Simulation summary

Li4CoSbO6 in C2 was studied in r2SCAN+U+rVV10, where its incompressibility equals 122 GPa.
DySbTe3 in R3m was studied in r2SCAN+rVV10 (remark: without LO-TO splitting), where its highest phonon wavenumber at q = 0 (without LO–TO splitting) equals 176 cm⁻¹.
Zr6AgIn in I-4m2 was studied in r²SCAN, where its average volume per atom equals 21.8 Å³/atom.
Within phonons at Γ and the response to a field (r2SCAN+rVV10), AlSe in P63/mmc (temperature: 600, carriers: electrons, doping: 19) is found to have a static relative permittivity supplied to AMSET of 7.6 and an effective polar phonon frequency in energy units of 43 meV.